{"formula": "(111) surface of Al₃Zr in the L1_2 structure after adsorption of one O atom per simulation cell", "case": "lateral cell area of 116 Å²", "xc": "DFT-r2SCAN", "d_Al-O (mean, added atom–substrate bonds) [angstrom]": 1.82, "d_Zr-O (mean, added atom–substrate bonds) [angstrom]": 2.13}